When Ba₄Cl₅F₃ (Pm, #6) is calculated with SevenNet-0 (machine-learned potential), the highest zone-center phonon frequency of the computed cell is 257.3 1/cm.
When the (100) surface of LiNiO2 (C2/m) (4.7 Å film) is calculated with LDA (remark: doubtful: it includes the strain energy of another functional's geometry), the E_surf is 1.4 J/m2.
When neutral interstitial antimony (Sbᵢ) in Ge₂Sb₂SnTe₆ (Cm, #8) (33 atoms per supercell) is calculated with r2SCAN+rVV10 (remark: doubtful), the DOS within ~0.4 eV of EF is 0.363 states/eV per atom.
When Ba₂O₆SnZr (P4/mmm, #123) is calculated with PBEsol, the low-frequency dielectric constant is 31.
We ran PBEsol on rubidium on the calcium site (Rb(Ca)) (site 1 of 2) in Ca₂Ge₃H₂Zn (Pm, #6) (site fraction 1/8) (remark: doubtful: it includes the strain energy of another functional's geometry) and found that its substitutional energy is 2.0 eV.
When zinc on the gallium site (Zn(Ga)) (site 1 of 2) in Al₂GaSb₃ (P3m1, #156) (site fraction 1/6) is calculated with LDA, the calculated largest spacing between adjacent energy levels near the Fermi level is 0.328 eV and the calculated energy of the lowest unoccupied state relative to the highest occupied state is 0.000 eV.
We ran LDA on CuTi (112̄0) (P6̄m2, #187) (film thickness 5.3 Å) and found that its DOS within ~0.2 eV of EF is 1.285 states/eV per atom.
When C₄NbSi₃ (P3m1, #156) is calculated with PBE, the a-axis lattice constant is 3.158 angstrom, the lattice parameter c is 10.64 angstrom, the calculated density is 4.071 g/cm^3, the average nearest-neighbor distance is 1.926 angstrom and the average distance d_avg from Nb to the 4 nearest atoms is 2.080 angstrom.
When manganese on the titanium site (Mn(Ti)) in C₂MoTa₂Ti (P3m1, #156) (site fraction 1/4) is calculated with r2SCAN, the a-axis lattice constant is 3.070 angstrom, the lattice parameter c is 9.661 angstrom, the average distance from the dopant site to its 3 nearest neighbors is 2.115 angstrom and the relative change in mean atomic volume is -0.788 %.
When AsGa₃N₂ (Cmc2₁, #36) is calculated with r2SCAN+rVV10, the calculated band gap is 1.7 eV.
We ran LDA on rock-salt GdSb (001) (film thickness 9.2 Å) and found that its average nearest-neighbor distance is 3.022 angstrom, its film thickness measured between the outermost atomic centers is 6.260 angstrom and its minimum atomic pair distance r_min is 2.981 angstrom.
We ran MACE-MPA-0 (machine-learned potential) on sulfur on the nitrogen site (S(N)) in CHf₄N₃ (Pm3̄m, #221) (site fraction 1/12) and found that its substitutional energy is 2.4 eV.
When CoNiPd (112̄0) (P3m1, #156) (film thickness 3.9 Å) is calculated with PBEsol, the average nearest-neighbor distance is 2.371 angstrom, the film thickness measured between the outermost atomic centers is 2.716 angstrom and the minimum atomic pair distance r_min is 2.185 angstrom.
When indium on the aluminum site (In(Al)) in Al₁₂W (Im3̄, #204) (site fraction 1/24) is calculated with r2SCAN, the a-axis lattice constant is 7.578 angstrom, the average distance from the dopant site to its 11 nearest neighbors is 2.897 angstrom and the relative change in mean atomic volume is 1.829 %.
We ran PBE+U on NaLi3InVO6 (P1) (remark: doubtful: it includes the strain energy of another functional's geometry) and found that its formation energy referenced to the Cm phases of Li₄InVO₆ and Na₄InVO₆ is -11.81 meV per atom.
We ran MACE-MPA-0 (machine-learned potential) on neutral interstitial germanium (Geᵢ) in GeMgN₂ (P3m1, #156) (+1.6% biaxial epitaxial strain on (0001) (ordered-phase indexing), 36-atom simulation cell, elemental phases as reference) and found that its formation energy E_f is 5.1 eV.
We ran PBEsol on phosphorus on the silicon site (P(Si)) (next to 4 Si) in Si₂Sn (F222, #22) (+1.6% (110) epitaxial strain, dopant fraction 1/20) and found that its a-axis lattice constant is 5.693 angstrom, its cell length b is 5.892 angstrom, its lattice parameter c is 17.71 angstrom, its average distance from the dopant site to its 4 nearest neighbors is 2.403 angstrom and its relative change in mean atomic volume is -0.350 %.
We ran PBEsol on GeSeSnTe (R3m, #160) (remark: doubtful: the gap is so narrow that the bands may be inverted) and found that its average electron effective mass is 0.11 m0.
We ran HSE06 on GaInN₃Sc (Imm2, #44) (subjected to -2.4% equibiaxial strain parallel to (001), a {001} plane of the underlying tetragonal lattice) and found that its calculated largest spacing between adjacent energy levels near the Fermi level is 2.201 eV and its calculated energy of the lowest unoccupied state relative to the highest occupied state is 2.201 eV.
We ran rev-vdW-DF2 on α-GeSe (Pnma, #62) and found that its calculated band gap is 0.6 eV. Experimentally, it has a band gap of 1.16 eV (orthorhombic).
When a nanosheet of S₂Se₄W₃ is calculated with PET-OMat-S (machine-learned potential) (remark: doubtful: the cell and its end members may not have kept one structure), the mixing energy relative to isostructural WSe₂ and WS₂ sheets is -3.98 meV per atom.
When BaO₆RuSrZr (F4̄3m, #216) is calculated with LAK, the net magnetization is 0.2 μB per atom.
We ran MACE-MPA-0+D3(BJ) (machine-learned potential) on GaInSe₂ (P3m1, #156) and found that its ΔHf is -0.5 eV per atom.
We ran RPBE on a nanosheet of NbSe₂ (P6₃/mmc, #194) (2 layers thick) and found that its DOS within ~0.2 eV of EF is 0.875 states/eV per atom.